{"formula": "MnNiAs", "sg": "Pnma, no. 62", "case": "(210)-oriented surface", "xc": "DFT (r2SCAN)", "surface energy per unit area [J/m²]": 0.91}
{"formula": "PrRh6P4", "sg": "P-6", "xc": "DFT (r2SCAN)", "calculated density [g cm⁻³]": 9.13, "energy relative to competing phases [meV per atom]": 71, "total DOS at the Fermi energy [per eV per atom]": 0.41}